Simulation summary

Calculations on BaMg11Zn (space group C2/m) with r2SCAN yield a real permittivity ε′ at 633 nm of -25 and an imaginary relative permittivity (2nk) at 633 nm of 17.
With r2SCAN, we obtain for V2NiAl (space group P4/mmm) a real permittivity ε′ at 633 nm of 3.0 and an imaginary relative permittivity (2nk) at 633 nm of 25.
Calculations on Ba2Zn2Si3 (space group Cmcm) with r2SCAN yield a real permittivity ε′ at 633 nm of 16 and an imaginary relative permittivity (2nk) at 633 nm of 19.
Calculations on Zr2Pt9Zn (space group P4/mmm) with r2SCAN yield a real permittivity ε′ at 633 nm of 14 and an imaginary relative permittivity (2nk) at 633 nm of 38.
Calculations on PdCu3Au7 (space group P3m1) with r2SCAN yield a real permittivity ε′ at 633 nm of -9.0 and an imaginary relative permittivity (2nk) at 633 nm of 12.
With r2SCAN, we obtain for ScPtIn2 (space group Cmcm) a real permittivity ε′ at 633 nm of -0.52 and an imaginary relative permittivity (2nk) at 633 nm of 20.
With r2SCAN, we obtain for CaPd2Ga (space group R-3m) a real permittivity ε′ at 633 nm of -2.8 and an imaginary relative permittivity (2nk) at 633 nm of 4.7.
Calculations on Sn6AsSe3S2 (space group C2/m) with r2SCAN+rVV10 yield a real permittivity ε′ at 633 nm of 18 and an imaginary relative permittivity (2nk) at 633 nm of 35.
Calculations on TiMo2C2 (space group C2/c) with r2SCAN yield a real permittivity ε′ at 633 nm of 2.5 and an imaginary relative permittivity (2nk) at 633 nm of 24.
Calculations on Y2CoGe (space group Amm2) with r2SCAN yield a real permittivity ε′ at 633 nm of 2.2 and an imaginary relative permittivity (2nk) at 633 nm of 17.
With r2SCAN, we obtain for Pd6AgAu (space group P4/mmm) a real permittivity ε′ at 633 nm of -11 and an imaginary relative permittivity (2nk) at 633 nm of 17.
With r2SCAN, we obtain for Rh2ZnGa (space group Pmma) a real permittivity ε′ at 633 nm of 1.7 and an imaginary relative permittivity (2nk) at 633 nm of 17.
Calculations on Sc4GeAs3 (space group Pm-3m) with r2SCAN yield a real permittivity ε′ at 633 nm of 5.3 and an imaginary relative permittivity (2nk) at 633 nm of 10.
Calculations on Pd5InS (space group P4/mmm) with r2SCAN yield a real permittivity ε′ at 633 nm of -6.3 and an imaginary relative permittivity (2nk) at 633 nm of 20.
Calculations on Mg2NiIrGe2 (space group Ibam) with r2SCAN yield a real permittivity ε′ at 633 nm of 0.34 and an imaginary relative permittivity (2nk) at 633 nm of 14.
Calculations on Sr3Ni2Zn4 (space group C2/m) with r2SCAN yield a real permittivity ε′ at 633 nm of -7.7 and an imaginary relative permittivity (2nk) at 633 nm of 13.